Simulation summary

DD-PBE0 on HSE06 geometries predicts that substitutional Si on the P site (SiP) in cubic InP (space group F-43m) (charge 0, spin 1/2, about Cs symmetry, nucleus: P with 4 In at 2.56 to 2.59 Å, 4.14 Å from the atom with the most spin, mean of 2 alike) (remark: sensitive to the k-mesh; the isotropic part lacks core polarization) has an isotropic ³¹P hyperfine coupling constant of 17.9 MHz and a b(³¹P) (A∥ = a + 2b) of 20.1 MHz.
DD-PBE0 on HSE06 geometries gives the Cd-O pair (CdGa–OP) in zinc-blende GaP (space group F-43m) (charge -1, spin 1/2, about C3v symmetry, nucleus: P with 4 Ga at 2.36 to 2.40 Å, 2.4 Å from the atom with the most spin, mean of 6 alike) (remark: this charge is never the stable one; probably depends on the cell's size; the isotropic part lacks core polarization) an isotropic ³¹P hyperfine coupling constant of 55.0 MHz and a b(³¹P) (A∥ = a + 2b) of 4.59 MHz.